Computed values

1. F-terminated amorphous HfO₂ (6.7 F nm⁻²), reaction Ru(tmm)(CO)3 → Ru(tmm)(CO)2* + CO (Ru(tmm)(CO)3 = tricarbonyl(trimethylenemethane)ruthenium) at a full inhibitor layer of butanethiol (bound by BuSH + F* → C4H9S* + HF; 4.2 per nm²), slab cell with a surface area of 1.19 nm²: r²SCAN+rVV10 (remark: a surface atom is drawn up, over an unknown barrier; an unconfirmed saddle; one patch of a glass that a learned potential made; the slab has a lower form) Bader net atomic charge of the reacting F at the saddle point -0.75 e, Bader net atomic charge of the reacting Ru at the saddle point 0.87 e, Bader net atomic charge of the reacting C at the saddle point 1.17 e